Computed values

Formula & System & Functional & Remark & Result \\
\hline
gaseous TiClI & name: chloroiodotitanium & B2GP-PLYP-D3(BJ)//ωB97X-D3(BJ) & - & VIE 8.18 eV \\
a-In–Ga–Zn–O with cation ratio In:Ga:Zn = 1:2:1 & In atom (neighbours O at 2.13, 2.19, 2.28, 2.43 and 2.61 Å; nearest metal Ga at 2.98 Å; 2.55 Å from the defect) with the most spin in its sphere at an O vacancy holding one H (charge 0; as H on metal; the missing O was bonded to 3 In and 1 Ga; nearest metals Ga at 2.2 Å, In at 2.4 Å, In at 2.5 Å, In at 2.6 Å and Zn at 3.1 Å) & HSE06 on r2SCAN geometries & not checked against measurements; a learned potential made the glass; it may ionize in a larger cell; this method's Ga and In couplings were 30 to 70% too small in two measured radicals; the isotropic part lacks core polarization; this form is never the stable one in HSE06 & ¹¹⁵In isotropic hyperfine coupling constant 7596 MHz; ¹¹⁵In HFCC (smallest-magnitude principal component) 7536 MHz; ¹¹⁵In HFCC (intermediate-magnitude principal component) 7549 MHz; ¹¹⁵In hyperfine coupling tensor principal component (largest in magnitude) 7702 MHz \\